Simulation summary

| crystal | case | theory | remark | result |
|---|---|---|---|---|
| monoclinic ZrO2(010) between TiN(001) electrodes with 5.5 more O per nm² | N on O's site (0.7 Å outside the electrode's outer plane; nearest its centre are N at 0.0 Å, N at 1.4 Å and Ti at 2.0 Å) in a stack | PBEsol on r²SCAN geometries | atoms' shifts narrowly missed their lab check; one small model of the interface; includes a wider rearrangement of the stack; atoms move off their sites | initial-state N 1s binding energy shift due to the defect, for a single atom 1.4 Å from the defect centre 0.62 eV; defect-induced Ti 2p XPS binding energy shift in the initial-state approximation for the one atom of the lower-valued of 2 types located 2.0 Å from the center of the defect -0.74 eV; change in Ti 2p binding energy on introducing the defect (initial-state model, single atom, higher in value of 2 kinds of site 2.0 Å from the defect centre) -0.58 eV; initial-state O 1s binding energy shift due to the defect, for a single atom 2.3 Å from the defect centre 0.07 eV; initial-state Zr 3d binding energy shift due to the defect, for a single atom 2.3 Å from the defect centre 0.28 eV; initial-state O 1s core-level shift (CLS) in binding energy due to the defect for a single atom at 2.8 Å from its centre (3rd highest in value of 3 inequivalent sites there) -0.29 eV |
| SiO2/Si3N4 | interstitial Si (charge -2; 5.8 Å into the amorphous Si3N4 from the interface; nearest its centre are Si at 0.0 Å, H at 1.4 Å and N at 1.7 Å) in a stack | PBEsol on HSE06 geometries | atoms' shifts narrowly missed their lab check; one small model of the interface; includes a wider rearrangement of the stack; a bond of the stack has broken | defect-induced N 1s XPS binding energy shift in the initial-state approximation for the one atom of the lower-valued of 2 types located 1.7 Å from the center of the defect -1.35 eV; change in N 1s binding energy on introducing the defect (initial-state model, single atom, higher in value of 2 kinds of site 1.7 Å from the defect centre) -1.16 eV; initial-state Si 2p binding energy shift due to the defect, for a single atom 2.3 Å from the defect centre -1.36 eV; initial-state Si 2p binding energy shift due to the defect, for a single atom 2.9 Å from the defect centre -1.46 eV; defect-induced Si 2p XPS binding energy shift in the initial-state approximation for the one atom of the lower-valued of 2 types located 3.0 Å from the center of the defect -1.53 eV; change in Si 2p binding energy on introducing the defect (initial-state model, single atom, higher in value of 2 kinds of site 3.0 Å from the defect centre) -1.26 eV |
| GaN capped with Si3N4 on its polar surfaces | N vacancy (charge +3; 3.7 Å into the amorphous Si3N4 from the interface at the Ga face (0001) of GaN; nearest its centre are N at 1.5 Å, H at 1.6 Å and Si at 2.1 Å) in a stack | PBEsol on HSE06 geometries | atoms' shifts narrowly missed their lab check; one small model of the interface; includes a wider rearrangement of the stack; a bond of the stack has broken; a lower structure may be missing | defect-induced N 1s BE shift without final-state effects (one atom 2.8 Å from the defect center, 2nd highest signed value of the 3 site types there) 0.58 eV; defect-induced initial-state N 1s binding-energy shift for one atom 2.8 Å from the defect center (highest value among 3 site types at that distance) 1.26 eV; initial-state N 1s binding energy shift due to the defect, for a single atom 2.9 Å from the defect centre 0.96 eV; initial-state Si 2p binding energy shift due to the defect, for a single atom 3.0 Å from the defect centre 1.06 eV; initial-state N 1s binding energy shift due to the defect, for a single atom 3.1 Å from the defect centre 0.93 eV; initial-state N 1s binding energy shift due to the defect, for a single atom 3.2 Å from the defect centre 2.51 eV |
| SiO2 on the polar faces of GaN | N vacancy (charge +1; 1.3 Å into the GaN from the interface at the Ga face (0001) of GaN; nearest its centre are O at 0.1 Å, Ga at 2.0 Å and Ga at 2.0 Å) in a stack | PBEsol on HSE06 geometries | atoms' shifts narrowly missed their lab check; one small model of the interface; atoms move off their sites | change in N 1s binding energy on introducing the defect (initial-state model, 5-atom average for the lower-valued of 2 kinds of site 3.2 Å from the defect centre) 0.43 eV; change in N 1s binding energy on introducing the defect (initial-state model, single atom, higher in value of 2 kinds of site 3.2 Å from the defect centre) 0.56 eV; initial-state O 1s binding energy shift due to the defect, for a single atom 3.2 Å from the defect centre 0.61 eV; initial-state N 1s binding energy shift due to the defect, for a single atom 3.3 Å from the defect centre 0.39 eV; initial-state Si 2p binding energy shift due to the defect, for a single atom 3.5 Å from the defect centre 1.01 eV |
| Si3N4 on the polar faces of Al0.25Ga0.75N | N dangling bond (backed by two Ga and one Al) (charge -1; 0.7 Å into the Al0.25Ga0.75N from the interface at the N face (000-1) of Al0.25Ga0.75N; nearest its centre are N at 0.0 Å, Si at 1.9 Å and Al at 1.9 Å) in a stack | PBEsol on HSE06 geometries | atoms' shifts narrowly missed their lab check; one small model of the interface; the defect has rebonded away from its first site | initial-state N 1s binding energy shift due to the defect, for a single atom 0.0 Å from the defect centre -0.43 eV; initial-state Si 2p binding energy shift due to the defect, for a single atom 1.9 Å from the defect centre -0.36 eV; initial-state Al 2p binding energy shift due to the defect, for a single atom 1.9 Å from the defect centre -0.31 eV; mean initial-state Ga 2p core-electron binding energy shift (ΔCEBE) induced by the defect on 2 atoms lying 2.0 Å from its centre -0.26 eV; initial-state N 1s binding energy shift due to the defect, for a single atom 2.7 Å from the defect centre -0.66 eV; mean initial-state N 1s core-electron binding energy shift (ΔCEBE) induced by the defect on 2 atoms lying 2.8 Å from its centre -0.65 eV |